Simulation summary

[PBE] Ta10NbV in C2/m (remark: doubtful: it includes the strain energy of another functional's geometry): alloy formation enthalpy from the P2/m parent compounds Ta5Nb and Ta5V = 1.837 meV atom⁻¹